Calculated properties

VWS₃Se [P3m1, No. 156], Sb substituting for S (site 1 of 6), 1/18 substitution / r²SCAN+D3(BJ) / density of states within about 0.4 eV of the Fermi energy: 0.297 states/eV per atom / spin polarization near EF: -35.80 % / total spin moment per cell: 6.562 μB / highest spin moment of any atom: 0.988 μB
La-Cu-Al compound La₃Cu₄Al₄ [I4̄3m, No. 217] / TM / density of states within about 0.4 eV of the Fermi energy: 0.457 states/eV per atom